[r2SCAN] WMn2 (Fd-3m), neutral W vacancy, 24-atom cell, W-rich: defect formation energy = 3.75 eV
[r2SCAN] Ta5S8, sheet: lattice constant a = 3.270 Å, lattice constant b = 5.773 Å, height between the outermost atoms = 9.560 Å
[HSE06+D3(BJ)] AgAuS (P2_1/m), Te dopant on a S site (Te(S)), 1/12 substitution: calculated widest gap near the Fermi level = 0.960 eV, calculated gap between filled and empty levels = 0.960 eV
[TASK] Ta4B3Sn (P6_3/mmc): density of states within about 0.4 eV of the Fermi level = 0.219 states/eV per atom
[r2SCAN] La2Au3GaAl4 (P-4m2), neutral Al on the La site (Al(La)), 30 atoms per supercell: mean outward shift of the defect site's first shell of neighbours = -0.017 Å, largest shift of a host atom = 0.354 Å
[PET-OMAD-S (machine-learned potential)] Ti2Zr2MoC5 (R3m), neutral Zr on the Ti site (Zr(Ti)) (site 2 of 2), 40-atom cell, chemical potentials of the pure elements: defect formation energy = -0.01 eV
[r2SCAN+rVV10] Rh4CuAg4 (Imm2): density of states within about 0.4 eV of the Fermi level = 1.160 states/eV per atom
[r2SCAN] SrCaAg2, (110) film, roughly 11 Å in thickness, outermost Ca sites occupied by Ba: density of states within about 0.2 eV of the Fermi level = 0.855 states/eV per atom
[r2SCAN+D3(BJ)] HfNbTi2O8 (Pmm2), P substituting for O (site 8 of 8), 1 in 16: substitution energy = 5.75 eV
[r2SCAN+rVV10] Y2Ni3Cu (P6_3/mmc): volume = 15.3 Å³ per atom
[LAK] Ba2Mg3Al (R-3m), neutral Ba on the Mg site (Ba(Mg)), 24 atoms per supercell: density of states within about 0.4 eV of the Fermi level = 0.715 states/eV per atom
[HSE06] Ir8Rh2Co (C2/m): calculated band gap = 0.00 eV
[r2SCAN] (010) CeCoC2 surface (Cc), 10.4 Å thick film: work function = 2.98 eV
[r2SCAN+D3(BJ)-ATM] Nb2MoGa2 (P4/mbm), neutral H interstitial defect (H(i)), 30 atoms per supercell: density of states within about 0.4 eV of the Fermi level = 0.412 states/eV per atom
[HSE06] (101) Lu2Cu2In surface (P4/mbm), 9.8 Å thick film: calculated band gap = 0.00 eV
[HSE06] (010) Sr2CaGa2Ge2 surface (Immm), 6.9 Å thick film: calculated band gap = 0.00 eV